{"compound": "the reaction CHNH* → CH* + NH* on Si-terminated IrSi(011) (axes b < a < c)", "method": "optB88-vdW//rev-vdW-DF2", "remark": "the same calculation in rev-vdW-DF2 missed its lab check", "Ea from the adsorbed reactant [eV]": 1.72}
{"compound": "Zr₅AgPb₃", "space_group": "P6₃/mcm, hexagonal", "system": "r2SCAN-optimized geometry", "method": "LAK + Boltzmann transport with a constant relaxation time", "remark": "the same calculation in r2SCAN missed its lab check on Hall coefficients for a constant mean free path; the mean Hall coefficient's sign depends on the scattering that is assumed; so anisotropic that a polycrystal's value can lie far from the mean", "weak-field ordinary Hall coefficient at 295 K with the magnetic field along the a axis [×10⁻¹⁰ m³/C]": -7.16, "low-field ordinary RH (295 K, H ∥ c) [×10⁻¹⁰ m³/C]": 4.19, "ordinary Hall coefficient R0 in the weak-field limit at 295 K, averaged over directions (negative for electron-like carriers) [×10⁻¹⁰ m³/C]": -3.38}
{"compound": "atomic B adsorbed on Al-terminated Al3Ta(110)", "method": "rev-vdW-DF2", "shortest B–Al bond length between adsorbate and surface [angstrom]": 2.15, "shortest B–Ta bond length between adsorbate and surface [angstrom]": 2.17}
{"compound": "HfO₂(-111) (monoclinic, chlorinated surface, 9.2 Cl/nm²)", "system": "reaction Hf* + 4 Cl* + pyridine(g) → Hf vacancy + HfCl4(py)(g) (py = pyridine) at a top Hf atom (originally bonded to 4 O and 3 Cl), periodic surface cell, 1.31 nm² in area", "method": "ωB97M-V//r2SCAN+rVV10", "remark": "not checked against measurements; includes the strain of a crowded layer; may include a rearrangement of the surface", "overall reaction energy per atom removed [eV]": 0.70}